Calculated properties

Hf2ZrS3Se3 [P3m1], at 2 GPa | rVV10 | computed energy gap 0.20 eV
rhombohedral In₃Al₂Sb₂As₃ [R3m], +2% [11̄00] uniaxial strain, lateral dimensions fixed | r2SCAN0+SOC | computed energy gap 0.80 eV
rhombohedral AuSbSe₂ [R3̄m] | HSE06 | computed energy gap 0.59 eV
rhombohedral InGa₃AlN₅ [R3m], ε_biax = +1.6% in the (0001) plane, all other strains zero | r2SCAN | computed energy gap 1.11 eV